Calculated properties

Within r2SCAN, La$_4$Pt$_4$SbP$_3$ (Imm2) (constrained to the La$_4$Pt$_4$SbAs$_3$ lattice) (remark: without LO-TO splitting) is found to have a top optical phonon of 313 cm⁻¹.
LaOF (lanthanum oxide fluoride) (P4/nmm) (constrained to the PrOF lattice) was studied in PBEsol, where its computed band gap equals 2.18 eV.
KBrF$_2$ (P6$_3$/mmc) was studied in r2SCAN+D3(BJ), where its static permittivity equals 5.1.
PtCu (Pmma) was studied in HSE06, where its energy of formation equals -0.16 eV per atom.